Simulation summary

## wurtzite (2H) GaN layer 12 µm thick with a dopant density of 5 × 10^15 cm^-3
Golden-rule ionisation rates on PBE orbitals with energies corrected to HSE06 results
holes' ionisation threshold: 4.49 eV